Calculated properties

| Crystal | Symmetry | Case | Method | Remark | Result |
|---|---|---|---|---|---|
| HfCp(NMe2)3 adsorbed on Ru(0001), with a full layer of H in fcc hollows | - | adsorbed as the whole molecule, 0.99 per square nanometre | r²SCAN+rVV10 | at best metastable, as a reacted form is lower in r2SCAN+rVV10 | sum of the net atomic Bader charges over the adsorbate 0.10 e; Δφ upon adsorption -0.75 eV |
| a-TiO₂ (4.1 OH/nm²) | - | tricarbonyl(trimethylenemethane)ruthenium adsorbed on a full inhibitor layer of acetic acid (bound by AcOH + OH* → C2H3O2* + H2O; 4.1 per nm²), at a gas pressure of 10 Pa, in a 1.46 nm² simulation cell | transition-state theory on ωB97M-V//r²SCAN+rVV10 | not checked against measurements; one patch of a glass that a learned potential made; with estimated vibrations | log10 θeq of the intact molecule at 250 °C, neglecting reactions -6.3 |
| a-HfO₂/a-InGa₃Zn₂O₈ interface with a nearby oxygen vacancy | - | 0.7 Å into the amorphous InGa3Zn2O8 from interface 1, total charge 0, reaction: the O vacancy + H2 → 2 H on its cations | RPBE | one path at one site in one model; an end point may not be fully relaxed; more than one step, with one saddle converged; the products have a lower arrangement; not checked against measurements | reverse barrier 0.32 eV |
| amorphous Si3N4 with 4.3 NH2 and 4.3 NH per nm² | - | H2O adsorbed on a full inhibitor layer of acetic acid (bound by AcOH + NH2* → C2H3O2* + NH3; 4.3 per nm²), 1.16 nm² cell | r²SCAN+rVV10 | this method missed its lab check on layers' densities and losses; one patch of a glass that a learned potential made; the slab has a lower form | E_ads of the molecule (negative = bound) -0.64 eV |
| Si(111) slab with a single H atom adsorbed on every top-layer atom | - | band of the Si-H stretch of SiH bonded to three Si (4 modes per cell) at the reacting site before the step Si-H* + MoO2Cl2 → Si-MoO2Cl* + HCl, 1.2 nm² per periodic cell | PBEsol | - | intensity-weighted centroid of the harmonic frequencies 2089 cm-1 |
| wurtzite GaN with Dy on 8.33% of the cation sites | - | stress-free, one quasi-random Ga44Dy4N48 cell | LDA | the same calculation in r2SCAN+rVV10 missed its lab check | ion-clamped dielectric constant perpendicular to c 5.92; extraordinary component of the high-frequency dielectric tensor, E ∥ c 6.08 |
| perovskite SrTiO3 | - | (110) film clamped to the lattice of SrIrO3, space group Cc, pseudocubic axes a ≤ b | r²SCAN+rVV10 | not checked against measurements; its symmetry isn't settled; omits the quantum motion that keeps real SrTiO3 non-polar | average polar displacement of Ti along a 0.025 Å; mean polar off-centring of titanium along the b axis 0.027 Å; avg. Ti polar shift ∥ c 0.088 Å |
| isolated neutral Se–Kr atom pair | - | lowest electronic state found, classical scattering, repulsive part of the potential, vs. center-of-mass energy | scalar-relativistic r²SCAN | not checked against measurements | elastic momentum-transfer cross section Qm at 100 eV 4.53 Å²; elastic momentum-transfer cross section Qm at 300 eV 2.74 Å²; elastic momentum-transfer cross section Qm at 1000 eV 1.45 Å²; elastic momentum-transfer cross section Qm at 3000 eV 0.763 Å² |
| m-zirconia | - | niobium at the zirconium position (Nb_Zr), chemical potentials referenced to the elemental phases | rev-vdW-DF2 with HSE06 band edges | not checked against measurements | defect formation energy at mid-gap 1.97 eV; energetically most favorable charge state, Fermi level halfway between VBM and CBM 1 e |
| antipolar orthorhombic (Pbca) Hf0.5Zr0.5O2 with Fe on 12.5% of the cation sites and compensating vacancies on 3.12% of the O sites | - | stress-free, one quasi-random Hf14Zr14Fe4O62 cell | LDA | not checked against measurements | calculated electronic band gap (counting any defect levels) 0.67 eV |
| cubic copper | Fm3̄m | free-standing wire, 0.85 nm across and running along [111],, 31 atoms per unit cell, T = 300 K, transport along the wire axis | r2SCAN | not checked against measurements | ballistic Landauer conductance 8.29 G₀; ballistic conductance normalised to cross-sectional area 1.12 ×10¹⁵ S/m²; ratio of ballistic conductance per cross-sectional area to that of the bulk 1.00; conductivity normalised by its bulk value at the same constant τ 0.582 |
| the gas-phase reaction HfCl4 + C6H5OH → Hf(OC6H5)Cl3 + HCl | - | second reactant: a molecular model of a phenolic hydroxyl; surface modeled: an oxidised carbon mask, or a resist | r²SCAN-D4//ωB97X-D3(BJ) | not checked against measurements | H(products) − H(reactants) at 298 K 4.7 kJ/mol |
| interstitial H near the Si₃N₄/Si(001) interface | - | 8.5 Å into Si from interface 1, 2 Si bonds at q = +1, 1 Si bonds at q = -1 | HISS | one site in one model; the same calculation in HSE06 missed its lab check | (+1/-1) charge transition level above the Si VBM 1.13 eV |
| polar Pca2₁ HfO₂ containing Mg on 6.25% of cation sites together with compensating O-site vacancies on 3.12% of O sites | - | biaxially strained (0%) (111) film, one Hf₃₀Mg₂O₆₂ special quasi-random supercell, monodomain state, direction 1 the long axis and direction 3 the polar axis, with P measured from fluorite | PBEsol | not checked against measurements | e33 -0.93 C/m2; e31 -0.93 C/m2; e32 -1.07 C/m2; e15 -0.05 C/m2; e24 0.64 C/m2 |
| free-standing monolayer 1H-WSe2 with a vacancy of one W and three of its Se neighbours (cut from the upper face) | - | in-plane supercell, number of atoms = 77 | HSE06+rVV10 on r²SCAN+rVV10 geometries | - | highest filled level relative to the vacuum (upper face) -5.39 eV; lowest empty level relative to the vacuum (upper face) -4.20 eV |
| gaseous SiHBr3 | - | 10 Pa in 100 Pa N₂ | unimolecular rate theory on PBE0-D3(BJ) | the same calculation in ωB97M-V missed its lab check on main-group rates | base-10 logarithm of the total one-step unimolecular dissociation rate in s⁻¹ at 100 °C -19.8; base-10 logarithm of the total one-step unimolecular dissociation rate in s⁻¹ at 200 °C -12.7; base-10 logarithm of the total one-step unimolecular dissociation rate in s⁻¹ at 300 °C -8.2; base-10 logarithm of the total one-step unimolecular dissociation rate in s⁻¹ at 400 °C -5.1; temperature for a total one-step unimolecular decomposition rate of 0.01 s⁻¹ 550 °C |